Simulation summary

At the HSE06-D3(BJ)//r2SCAN+rVV10 level, RuO4 adsorbed on a full inhibitor layer of (dimethylamino)trimethylsilane (bound by SiMe3(NMe2) + H* → SiC3H9* + C2H7N; 0.7 per nm²) on methylated amorphous SiO2 with 2.8 Si-CH3/nm² and 1.4 OH/nm² (model of SiOCH) (surface cell area 1.45 nm²) (remark: not checked against measurements; one patch of a glass that a learned potential made; the slab may have a lower form) shows an energy of molecular adsorption, with negative values meaning bound of -0.69 eV.
At the HSE06-D3(BJ)//r2SCAN+rVV10 level, MoO2Cl2 adsorbed on a full inhibitor layer of hexafluoroacetylacetone (enol) (bound by Hhfac + NH2* → C5HO2F6* + NH3; 1.7 per nm²) on NH2/NH-terminated amorphous Si3N4 (4.3 NH2/nm², 4.3 NH/nm²) (surface cell area 1.16 nm²) (remark: not checked against measurements; one patch of a glass that a learned potential made; the slab has a lower form) shows an energy of molecular adsorption, with negative values meaning bound of -0.45 eV.
According to optB88-vdW//r2SCAN+rVV10, Mo(CO)6 adsorbed on a full inhibitor layer of 2,2,6,6-tetramethyl-3,5-heptanedione (enol) (bound by Hthd → C11H19O2* + ½ H2; 1.3 per nm²) on clean W(110) surface (surface cell area 1.48 nm²) (remark: not checked against measurements; it binds more strongly between the inhibitors; its electronic state is in doubt) has an energy of molecular adsorption, with negative values meaning bound of -0.67 eV.
At the optB88-vdW//r2SCAN+rVV10 level, tetrakis(dimethylamido)molybdenum adsorbed on bare Ru(0001) (1.01 nm² cell) (remark: not checked against measurements; crowded by its periodic images) shows an energy of molecular adsorption, with negative values meaning bound of -3.64 eV.